[PBEsol] (11-20) PtPdSi4 surface (space group R-3m, No. 166), 6.1 Å thick film: electronic density of states near the Fermi level (within about 0.2 eV) = 0.403 states/eV per atom
[r2SCAN] Sc2Co3Au4 (space group Fmmm, No. 69): atomic volume = 16.0 A^3/atom
[r2SCAN+SOC] Pd3ZnIn2 (space group P4/mmm) (remark: doubtful: it includes the strain energy of another functional's geometry): formation energy = -0.55 eV/atom
[PBEsol] sodium tetrahydridoborate (NaBH4) (space group P42/nmc, No. 137), (001) surface plane, 11.6 Å thick film: ionization energy = 6.75 eV
[HSEsol] (11-20) RbScHgBr6 surface (space group P312, No. 149), 14.1 Å thick film: calculated band-gap energy = 3.53 eV
[r2SCAN+D3(BJ)] Bi2Se2ClI (space group P3m1), Ti substituting for Bi (6-fold site), 1 in 8: total spin moment ms of the cell = 1 Bohr magnetons, maximum local spin moment = 0.899 Bohr magnetons
[r2SCAN] (100) SrTcO3 surface (space group C2/m, No. 12), 12.2 Å thick film: ionization energy = 3.60 eV
[PET-OMat-S (machine-learned potential)] (10-10) Nb2CuAl3 surface (space group P63/mmc, No. 194), 13.3 Å thick film: γ_surf = 1.91 J/m2
[PBEsol] LaRuCo2 (space group R3m, No. 160), Ca(La), substituted fraction x = 1/8: electronic density of states near the Fermi level (within about 0.4 eV) = 1.059 states/eV per atom, spin polarization near EF = -28.94 %, total spin moment ms of the cell = 18.81 Bohr magnetons, maximum local spin moment = 1.191 Bohr magnetons
[PBEsol] In4BiSb3 (space group P-43m, No. 215): energy of mixing ΔE_mix (reference states: InSb and InBi, both in space group F-43m) = 3.712 meV atom⁻¹
[HSE06] ordered CuAlSTe0.75Se0.25 (space group Pm, No. 6): atomic volume = 22.3 A^3/atom
[rVV10] LaSAt (space group R-3m, No. 166), Cl(S), substituted fraction x = 1/8: total spin moment ms of the cell = 1 Bohr magnetons, maximum local spin moment = 0.071 Bohr magnetons
[PBEsol+DMFT] V2SnO6 (space group P-31m, No. 162): highest long-lived on-site d-electron moment in the paramagnetic (PM) phase = 0.729 Bohr magnetons, maximum instantaneous local moment of a d shell = 1.558 Bohr magnetons, quasiparticle mass enhancement = 2.284
[r2SCAN+D3(BJ)] ordered Sn0.8Ge0.2Se2 (space group C2/m, No. 12), sheet, 2-layer slab: ionization energy = 6.20 eV
[r2SCAN] Mn2FeB2 (space group P4/mbm, No. 127) (remark: doubtful: it includes the strain energy of another functional's geometry): formation energy = -0.30 eV/atom
[revTPSS] MoIr3O8 (space group R-3), neutral O vacancy (next to 2 Ir and 1 Mo), 24-atom cell: electronic density of states near the Fermi level (within about 0.4 eV) = 0.395 states/eV per atom